## CH3OH* → CH3O* + H* on Mo(110) already carrying 4.5 × 10¹⁴ N(CH3)2/cm², 1.12 nm² cell
r2SCAN+rVV10//rev-vdW-DF2 results
remark: the same calculation in rev-vdW-DF2 missed its lab check on clean surfaces' barriers; the layer rearranges into a higher form than its reference, and a lower one may exist; it binds differently on the clean surface
energy of the transition state less that on the clean surface, both relative to the gas: 0.56 eV

## surface reaction Rh(acac)3(ads) → Rh(acac)2(ads) + acac(ads) on Rh(211) at an initial O coverage of 5.6 nm⁻², 1.78 nm² cell, acac: acetylacetonate
optB88-vdW//rev-vdW-DF2 results
remark: the same calculation in rev-vdW-DF2 missed its lab check on clean surfaces' barriers; DFT didn't follow the whole path; the clean surface's value is doubtful; it binds differently on the clean surface
energy of the transition state less that on the clean surface, both relative to the gas: 1.12 eV